Computed values

DFT-PBEsol gives Ni4Co3Fe2 (C2/m) a magnetization M of 1.4 μ_B/atom.
DFT (LDA) gives the point defect Cl_S in 2H-tantalum disulfide (P63/mmc) (1 in 16) (remark: doubtful: the cells may differ in a second way, such as a distortion that only some of them made, so their differences needn't come from the stated change) a N(E) within ~0.4 eV of E_F of 0.518 states/eV per atom.
DFT-PBEsol predicts that a (11-20)-oriented surface of MnNaCs2H6 (P-3m1) (6.2 Å film) has a maximum local spin moment of 1.667 μB.
HISS predicts that a (010)-oriented surface of TmNaS2O8 (P21/m) (6.9 Å film) has a calculated energy gap of 5.7 eV.
vdW-DF-cx predicts that the point defect V_Zr[0] (site 1 of 3) in Nb4Zr3N7 (Cm) (42-atom cell, from the pure elements) (remark: doubtful: it includes the strain energy of another functional's geometry) has an E_f of 3.1 eV.
DFT (LDA) predicts that the point defect Si_Sn[0] in Sn3Zr5Si (P63/mcm) (36-atom cell, from the pure elements) (remark: doubtful: it includes the strain energy of another functional's geometry) has an E_f of 0.2 eV.
MACE-MPA-0 (machine-learned potential) predicts that MoIr2Co (Ama2) has an average volume per atom of 14 Å3/atom.
DFT-PBEsol predicts that a (0001)-oriented surface of Hg (mercury) (P63/mmc) (13.3 Å film) has a ⟨d_NN⟩ of 3.185 Å, a film thickness t from the outermost nuclear positions of 10.74 Å and a shortest interatomic contact of 3.185 Å.